When a neutral Pd-on-Te antisite (next to 3 Pd) in ZrPdTe4 (P-3m1) (24-atom cell, from the pure elements) is calculated with DFT-LDA (remark: doubtful: it includes the strain energy of another functional's geometry), the defect formation enthalpy ΔHf is 1.80 eV.

When neutral antisite Pb on the S sublattice (PbS) (site 1 of 2) in Pb8S4SeTe3 (P-1) (32 atoms per supercell, pure elements as reference) is calculated with r2SCAN+rVV10 (remark: doubtful: it includes the strain energy of another functional's geometry), the defect formation enthalpy ΔHf is 3.02 eV.

When neutral interstitial Ca (Ca_i) in Ca6ZrSe8 (Fm-3m) (30 atoms per supercell, pure elements as reference) is calculated with r2SCAN+D3(BJ) (remark: doubtful: it includes the strain energy of another functional's geometry), the defect formation enthalpy ΔHf is -2.03 eV.

When a neutral In-site vacancy (VIn) (site 1 of 6) in In6P2AsSb3 (Pmm2) (24 atoms per supercell, pure elements as reference) is calculated with MACE-MPA-0 (machine-learned potential), the defect formation enthalpy ΔHf is 3.49 eV.

We ran DFT (PBEsol) on a neutral Zn-site vacancy (VZn) (next to 12 Ni and 4 Zn) in ZrNi8Zn3 (P3m1) (36 atoms per supercell, pure elements as reference) and found that its defect formation enthalpy ΔHf is 2.04 eV.

When a neutral H interstitial in LiBa4Ta3O12 (Im-3m) (40-atom cell, from the pure elements) is calculated with SevenNet-0 (machine-learned potential), the defect formation enthalpy ΔHf is 0.36 eV.

When a neutral Pt vacancy (4-fold site) in MgLa2Pt3Sn4 (P-4m2) (30-atom cell, from the pure elements) is calculated with SevenNet-0 (machine-learned potential), the defect formation enthalpy ΔHf is 1.88 eV.

When a neutral Sc-site vacancy (VSc) in Sc2FeS4 (I4_1/amd) (28 atoms per supercell, pure elements as reference) is calculated with hybrid DFT (HSE06) (remark: doubtful: it includes the strain energy of another functional's geometry), the defect formation enthalpy ΔHf is 7.78 eV.

When a neutral Li interstitial (Li_i) in TlGeVCl6 (P312) (27 atoms per supercell, pure elements as reference) is calculated with WC (remark: doubtful: it includes the strain energy of another functional's geometry), the defect formation enthalpy ΔHf is -2.40 eV.

When neutral antisite Ca on the In sublattice (CaIn) in Ca2InBi5 (I4/mmm) (32 atoms per supercell, pure elements as reference) is calculated with AM05 (remark: doubtful: it includes the strain energy of another functional's geometry), the defect formation enthalpy ΔHf is -1.09 eV.

We ran DFT (r2SCAN) on a neutral Sn-site vacancy (VSn) (site 3 of 3) in Pb4Sn3Se2Te5 (Cm) (42 atoms per supercell, pure elements as reference) (remark: doubtful: it includes the strain energy of another functional's geometry) and found that its defect formation enthalpy ΔHf is 0.65 eV.

When a neutral B-site vacancy (VB) in SrInB2O6 (R-3) (40 atoms per supercell, pure elements as reference) is calculated with DFT (r2SCAN), the defect formation enthalpy ΔHf is 6.51 eV.

When a neutral Y-site vacancy (VY) (next to 3 Ga and 5 Zn) in Y4Zn3Ga (R-3m) (32 atoms per supercell, pure elements as reference) is calculated with DFT (PBEsol), the defect formation enthalpy ΔHf is 2.36 eV.

When a neutral As-site vacancy (VAs) (next to 1 Al and 3 Ga) in Ga4AlAs3Sb2 (Cm) (30 atoms per supercell, pure elements as reference) is calculated with vdW-DF (remark: doubtful: it includes the strain energy of another functional's geometry), the defect formation enthalpy ΔHf is 2.51 eV.

When a neutral V-on-Ti antisite (site 3 of 3) in HfTi3VN5 (Cm) (30-atom cell, from the pure elements) is calculated with r2SCAN+D3(BJ), the defect formation enthalpy ΔHf is 1.56 eV.

When a neutral In vacancy in In2Se (P63/mmc) (24-atom cell, In-rich) is calculated with rMS-RPBEl (remark: doubtful: it includes the strain energy of another functional's geometry), the defect formation enthalpy ΔHf is -0.30 eV.

We ran DFT-LDA on a neutral Bi-site vacancy (VBi) (11-fold site) in Mg8Pt2Bi3 (Cmmm) (26 atoms per supercell, pure elements as reference) (remark: doubtful: it includes the strain energy of another functional's geometry) and found that its defect formation enthalpy ΔHf is 1.35 eV.

When a neutral N interstitial in Sc5InN6 (Pmmm) (48-atom cell, from the pure elements) is calculated with DFT (r2SCAN), the defect formation enthalpy ΔHf is 3.78 eV.

When a neutral Y-site vacancy (VY) (site 3 of 3) in SrY3Zn4 (P4/mmm) (32 atoms per supercell, pure elements as reference) is calculated with r2SCAN+rVV10, the defect formation enthalpy ΔHf is 2.33 eV.

We ran vdW-DF2 on neutral interstitial N (N_i) in La3AgN (Cmcm) (30 atoms per supercell, pure elements as reference) (remark: doubtful: it includes the strain energy of another functional's geometry) and found that its defect formation enthalpy ΔHf is -1.56 eV.

When a neutral Se-site vacancy (VSe) (site 1 of 4) in Mg3Al2Se6 (R3) (33 atoms per supercell, pure elements as reference) is calculated with DFT-LDA (remark: doubtful: it includes the strain energy of another functional's geometry), the defect formation enthalpy ΔHf is 3.80 eV.

When a neutral Hf-site vacancy (VHf) in HfNi2Si2 (P4/nmm) (40 atoms per supercell, pure elements as reference) is calculated with DFT (PBEsol), the defect formation enthalpy ΔHf is 4.17 eV.

When a neutral Al-site vacancy (VAl) (site 1 of 3) in In4Al3As4Sb3 (Imm2) (28 atoms per supercell, pure elements as reference) is calculated with SevenNet-l3i5 (machine-learned potential), the defect formation enthalpy ΔHf is 1.76 eV.

We ran DFT (PBEsol) on neutral interstitial Mg (Mg_i) in RbMgH2F (P4/mmm) (40 atoms per supercell, pure elements as reference) and found that its defect formation enthalpy ΔHf is 5.15 eV.

When a neutral La-site vacancy (VLa) in SrLaPt2P2 (P6_3/mmc) (36 atoms per supercell, pure elements as reference) is calculated with MACE-MPA-0 (machine-learned potential), the defect formation enthalpy ΔHf is 4.82 eV.

When a neutral Sb vacancy in Sc4BiSb2 (I-42d) (28-atom cell, from the pure elements) is calculated with DFT (PBEsol), the defect formation enthalpy ΔHf is 3.71 eV.

When neutral interstitial P (P_i) in stillwellite-type PbBPO5 (24 atoms per supercell, pure elements as reference) is calculated with DFT (r2SCAN), the defect formation enthalpy ΔHf is 4.43 eV.

When neutral antisite In on the Sb sublattice (InSb) (site 1 of 2) in In4GaAs2Sb3 (I-4m2) (30 atoms per supercell, pure elements as reference) is calculated with DFT (r2SCAN), the defect formation enthalpy ΔHf is 1.49 eV.

When a neutral W-on-Cr antisite in WCr4 (I4/m) (25-atom cell, W-rich) is calculated with DFT-LDA (remark: doubtful: it includes the strain energy of another functional's geometry), the defect formation enthalpy ΔHf is 0.07 eV.

We ran MACE-MPA-0 (machine-learned potential) on neutral antisite Ge on the Pb sublattice (GePb) in Sr2PbGe2 (Cmmm) (30 atoms per supercell, pure elements as reference) and found that its defect formation enthalpy ΔHf is 0.45 eV.

When a neutral Si-site vacancy (VSi) in ScZrSi (P4/nmm) (24 atoms per supercell, pure elements as reference) is calculated with PET-OMAD-S (machine-learned potential), the defect formation enthalpy ΔHf is 3.18 eV.

We ran PET-OMAD-S (machine-learned potential) on a neutral Rh-on-In antisite in Rh2PtIn (P4/mmm) (32-atom cell, from the pure elements) and found that its defect formation enthalpy ΔHf is 0.69 eV.